SCAN+rVV10 predicts that trigonal VMoSe2Te2 (P3m1) has a net magnetic moment of 0.2 μB/atom.
vdW-DF2 gives hcp aluminium (P63/mmc) (+0.8% uniaxial strain along [0001]) a lowest optical phonon at the zone centre (negative if imaginary) of 113.1 cm⁻¹.
MACE-MPA-0 (machine-learned potential) predicts that hexagonal vanadium(II) selenide (VSe) (P63/mmc) (-2.4% biaxial strain in the (0001) plane, other dimensions held) (remark: not the ground state; without LO-TO splitting) has a highest zone-center phonon frequency of 214 cm-1.
DD-RSH-CAM predicts that SrMg2Zr2O7 (Imm2) (on the lattice of SrMg2Ti2O7) has a theoretical band gap of 6.6 eV.
TASK gives monoclinic SbSeCl (C2/m) (+3% biaxial strain in the (100) plane, other dimensions held) a theoretical band gap of 1.7 eV.
DFT (r2SCAN) gives trigonal Ru2CaO6 (P-31m) a volume of 12 Å³/atom.
hybrid DFT (HSE06) predicts that cubic GaLa3O (Pm-3m) (on the lattice of La3AlO) has a density of states within about 0.2 eV of the Fermi level of 0.346 states/eV per atom.
DFT (PBEsol) gives triclinic BiCdRbBr3Cl3 (P1) a bulk modulus of 12 GPa.
TASK predicts that orthorhombic ZnHgCd2Se4 (Amm2) has a mean electron effective mass of 0.11 m_e.
hybrid DFT (HSE06) predicts that cubic InPd2Mn (Fm-3m) has a volume of 17 Å³/atom.
SG4 gives InTi2N MAX phase (remark: without LO-TO splitting) a highest zone-center phonon frequency of 598 cm-1.
DFT (PBEsol) gives BaSr2Cd (I4/mmm) a lowest optical phonon at the zone centre (negative if imaginary) of 41.57 cm⁻¹.
hybrid DFT (HSE06) gives MgCd4Se2Te3 (I-4m2) a volume of 32 Å³/atom.
DFT (PBEsol) predicts that In4Al4NAs7 (R3m) has a volume of 24 Å³/atom.
DFT (PBEsol) gives hexagonal GaInBP3 (P63mc) (-3% biaxial strain in the (0001) plane) a volume of 18 Å³/atom.
HSE06+BSE predicts that monoclinic mercuric molybdate (HgMoO4) (C2/c) (+2.4% biaxial strain in the (100) plane, other dimensions held) has a binding energy of the lowest direct exciton of 0.735 eV, an energy of the lowest bright exciton of 3.342 eV and a refractive index at 589 nm with excitons of 2.359.